Calculated properties

r²SCAN+rVV10 gives NaAgTiCl6 (P312) a ΔHf of -1.66 eV per atom. r²SCAN+U+rVV10 predicts that Cr3TeBr7 (P3m1) has a ΔHf of -0.89 eV per atom.